Calculated properties

Compound, Space group, System, experimental value, Functional, Remark, Result
Ti3Co2Cu2, "I4/mmm, #139", 6 GPa, -, PBEsol, -, lattice constant a 2.949 Å; lattice constant c 20.00 Å; density 7.418 g/cm³; mean distance to the nearest neighbour 2.496 Å; shortest distance from Co to its first shell of neighbours 2.472 Å; longest distance from Co to its first shell of neighbours 2.949 Å
YZnAl4, "F-43m, #216", fixed YMgAl4 cell, -, r2SCAN, -, density of states within about 0.2 eV of the Fermi level 0.625 states/eV per atom
LaNiO3, "P4/mbm, #127", -, -, r2SCAN, -, net magnetic moment 0.2 μB per atom
NaGaTe2, "R-3m, #166", fixed NaScTe2 cell, -, LDA, -, mean Fermi velocity 3.843 10⁵ m/s
ZnHfO3, R-3, -, -, HLE17, -, hole mass (harmonic mean over directions) 1.778 m_e
Hf3Co2Ag3, P-62m, -, -, HSE06, doubtful: it includes the strain energy of another functional's geometry, formation energy -0.1 eV per atom
Sb2Al3PAs4, "Imm2, #44", -, -, MACE-MPA-0 (machine-learned potential), -, lowest optical phonon at the zone centre (negative if imaginary) -46.97 cm⁻¹
CoPtAgCu, "Pmm2, #25", fixed CoNiAgCu cell, -, rMS-RPBEl, -, density of states within about 0.2 eV of the Fermi level 0.546 states/eV per atom; mean Fermi velocity 4.609 10⁵ m/s; spin polarisation near the Fermi level -33.55 %; largest spin moment on one atom 1.913 μB
WSe2, "P-6m2, #187", -, -, r2SCAN, -, mean electron effective mass 0.54 electron masses
ordered Mn2Ga0.5In0.5, "Cmmm, #65", -, -, SevenNet-l3i5 (machine-learned potential), doubtful: it relaxed to a cell whose proportions differ from the given one's by over 8%, bulk modulus 136 GPa
HfZrTa4Mo2C6, Pm, -1.5% biaxial strain in the (010) plane, -, MACE-MPA-0 (machine-learned potential), -, "energy relative to the unstrained cell 9.305 meV/atom; mean in-plane stress, positive in tension -8.098 GPa"
Zr3Sc3Rh4In6, Amm2, -, -, MACE-MPA-0 (machine-learned potential), -, shear modulus (Hill average) 41.77 GPa; Young's modulus (Hill average) 108.8 GPa; Poisson's ratio (Hill average) 0.302; longitudinal speed of sound in a polycrystal 4.353 km/s; transverse speed of sound in a polycrystal 2.317 km/s; elastic Debye temperature 283.3 K
Mn2Pt2Ni5, "C2/m, #12", -, -, PBEsol, -, formation energy 0.0 eV per atom
Mg2GePbP4, "I-4, #82", -, -, HSE06, -, calculated smallest direct gap 1.746 eV
TiVS2, "P-31m, #162", -, -, PBEsol, -, volume 14 Å³ per atom
ScHfN, P-6m2, at 10 GPa, -, TPSS, -, calculated band gap 0.0 eV
K4Ag3AuZr2S8, "C2, #5", uniaxial [001] strain of -0.8%, -, HSE06, -, mean electron effective mass 0.39 electron masses
Mo5Ru, "P4/mmm, #123", -, -, PBEsol, -, formation energy 0.1 eV per atom
CoPdPt6Ge4, Pm, -, -, HSE06, doubtful: it includes the strain energy of another functional's geometry, formation energy -0.4 eV per atom
YAlTa2O8, "P2, #3", -, -, PBEsol, -, volume 11 Å³ per atom
ordered MgSi0.5Ge0.5O3, "P1, #1", uniaxial [001] strain of +0.75%, -, PBEsol, doubtful: it relaxed to a cell whose proportions differ from the given one's by over 8%, volume 11 Å³ per atom
In6GaN7, "R3, #146", uniaxial [1-100] strain of -2.4%, -, GFN1-xTB (tight binding), -, "energy relative to the unstrained cell 2.756 meV/atom; uniaxial stress, positive in tension -2.205 GPa"
In2ZnSiO4, "C2/m, #12", (001) in-plane biaxial strain of +4.5%, -, PBEsol, -, "density of states within about 0.2 eV of the Fermi level 0.050 states/eV per atom; energy relative to the unstrained cell 43.70 meV/atom; mean in-plane stress, positive in tension 11.77 GPa"
36H-SiC, P3m1, +2.25% shear strain between [0001] and [11-20], "unstrained SiC (4H, P63mc): hole mass 1 m_e (300 K)", HSE06, doubtful: the result may have an error that comes from the set-up or the analysis, hole mass (harmonic mean over directions) 1.087 m_e